Simulation summary

r2SCAN meta-GGA run on hexagonal Ni4 Sc1 Si1(11-23) surface [P6_3/mmc], spin-restricted finished: surface energy σ = 2.0 J/m^2
r2SCAN meta-GGA run on tetragonal Al1 Hf2 Ti1 [I4/mmm] (remark: the magnetic order is undecided) finished: maximum magnetic moment on an individual atom = 0.42 μ_B, μ0M = 0.00 T, absolute DOS spin polarization at EF = 0.00 %, energy advantage of parallel spin alignment over the best alternative arrangement = -2 meV per magnetic atom
r²SCAN, for its lowest face run on trigonal Co1 Li2 N1 [P-3m1] finished: surface energy = 0.50 J/m^2, ionisation potential (IP) of the facet = 2.76 eV
r2SCAN meta-GGA run on monoclinic Ba1 Cu3 Pa1 Se5(100) surface [C2/m] finished: surface energy σ = 0.3 J/m^2
r2SCAN meta-GGA run on hexagonal B1 Ni4 Sr1 [P6/mmm] finished: bulk modulus K = 137 GPa
r2SCAN meta-GGA run on cubic Al1 Ge7 [P-43m] finished: bulk modulus K = 67 GPa
r2SCAN meta-GGA run on trigonal Bi2 Ca1 O6(2-1-11) surface [P-31m] finished: surface energy σ = 0.8 J/m^2
r2SCAN meta-GGA run on tetragonal Na2 O4 Re1 [I4/mmm] finished: maximum magnetic moment on an individual atom = 0.25 μ_B, μ0M = 0.00 T, absolute DOS spin polarization at EF = 0.00 %, energy advantage of parallel spin alignment over the best alternative arrangement = -14 meV per magnetic atom
r2SCAN meta-GGA run on RbLiO [Pnma] finished: formation energy = -1.5 eV atom⁻¹
r²SCAN+D4 run on triclinic O12 S1 Te3 [P-1] finished: crystallographic density Dx = 5.23 g/cc, ΔE vs. competing phases = 27 meV per atom
HSE06 hybrid DFT run on monoclinic Gd1 Na1 Ni1 O6 W1 [P2_1] finished: formation energy = -2.4 eV atom⁻¹
GW (G0W0 from r²SCAN) run on orthorhombic O5 Ta1 V1 [Pnma] finished: computed VBM–CBM gap = 4.3 eV
HSE06 hybrid DFT run on tetragonal Ir1 O4 Ta1 [I4_1md] finished: computed Eg^dir = 2.51 eV, computed SOC-corrected band gap = 2.35 eV, crystallographic density Dx = 10.73 g/cc, ΔE vs. competing phases = 42 meV per atom
a learned potential (on structures that it relaxed and DFT didn't) run on orthorhombic ordered Ta1.5Nb0.5Ni [Fmm2], ion: Ni, by: vacancy, directions: 1 finished: activation energy for nickel migration by the vacancy mechanism along the most favourable path, from a machine-learned interatomic potential = 0.96 eV
r2SCAN meta-GGA run on Ir5Si3 [Pbam] finished: formation energy = -0.5 eV atom⁻¹
r²SCAN+rVV10 run on orthorhombic As1 Rh2 Sn1 [Pmn2_1] finished: bulk modulus K = 166 GPa
r2SCAN meta-GGA run on orthorhombic Ca1 In1 N1(001) surface [Pmma] finished: work function Φ = 3.7 eV
r²SCAN+rVV10 run on tetragonal Cu1 I2 In1(101) surface [I-42d] finished: surface energy σ = 0.2 J/m^2
r²SCAN+rVV10 run on tetragonal Bi1 Th2 [I4/mmm] finished: crystallographic density Dx = 11.79 g/cc, ΔE vs. competing phases = 20 meV per atom, energy of cohesion = 5.60 eV atom⁻¹, density of states at the Fermi level = 0.72 per eV per atom
r2SCAN meta-GGA run on rhombohedral H4 K4 O3 [R3m] finished: computed VBM–CBM gap = 4.6 eV
r2SCAN meta-GGA run on Ni2Zn2Ge [P-3m1] finished: crystallographic density Dx = 7.92 g/cc, ΔE vs. competing phases = 17 meV per atom, energy of cohesion = 3.45 eV atom⁻¹, density of states at the Fermi level = 0.41 per eV per atom
r2SCAN meta-GGA run on LuHf2Pt3Sn2Bi [Cmc21], (001) surface finished: surface energy σ = 1.1 J/m^2
rev-vdW-DF2 run on 4Hc-tantalum(IV) selenide(0001) surface finished: surface energy σ = 0.2 J/m^2
r2SCAN meta-GGA run on Cd3SeS2 [Immm] finished: average volume per atom = 21 A^3/atom
r²SCAN+rVV10 run on rhombohedral La1 Na1 Te2 [R-3m] finished: crystallographic density Dx = 5.07 g/cc, ΔE vs. competing phases = -37 meV per atom, energy of cohesion = 4.24 eV atom⁻¹
HSE06 hybrid DFT run on tetragonal O45 Sn1 Sr14 Ti15 [P4], spin-restricted finished: average volume per atom = 12 A^3/atom
r²SCAN+rVV10 run on KLa3Ga4 [Pmmn] finished: average volume per atom = 31 A^3/atom
r2SCAN meta-GGA run on triclinic Nb8 O24 Sn3 Sr1 [P1] finished: bulk modulus K = 108 GPa
HSE06 hybrid DFT run on tetragonal CaIn2O4 (calcium indium oxide) [P4_122] finished: computed Eg^dir = 3.20 eV, computed SOC-corrected band gap = 3.14 eV; vs experiment: CaIn2O4 (Pnma): band gap 3.2 eV (powder, approximate, RuO2-loaded photocatalyst)
r2SCAN meta-GGA run on monoclinic Fe2 Mn6 V7(10-2) surface [P2/m] finished: surface energy σ = 2.4 J/m^2
r2SCAN meta-GGA run on orthorhombic Al13 Ti7 [Pmmm] finished: G = 84 GPa, elastic modulus = 202 GPa
r2SCAN meta-GGA run on cubic Al4 Ba1 La3 O12 [Im-3m] finished: formation energy = -3.4 eV atom⁻¹